Compound  Symmetry  Method  Electron-phonon coupling constant λ  Electrons' mean free path at 300 K [nm]
VW  Cmmm  r2SCAN  0.472  7.911